Calculated properties

| Crystal | Space group | Functional | Heat of formation [eV atom⁻¹] |
|---|---|---|---|
| TaW2MoP4 | P3m1 | mBEEF | -0.50 |
| Bi2S2Se | Immm | PBEsol | -0.33 |